DFT results

Compound	System	Functional	d_av(Ce–O_ligand) [angstrom]	Mean bond length from Ce to the ligand's OH [Å]	Average Ce–O distance to the coordinated water molecules [angstrom]	Number of H-bonds donated by the solute to the outer waters	Number of hydrogen bonds accepted from outer-sphere water molecules
aqueous [Ce(HO₂)(H₂O)₆]²⁺ ion	square antiprismatic, doublet, ligand bound by 1 O and 1 OH, protonated at coordinated O; ligand, in any protonation state: peroxide	B3LYP-D4/C-PCM with 12 explicit outer waters	2.353	2.562	2.584	13	4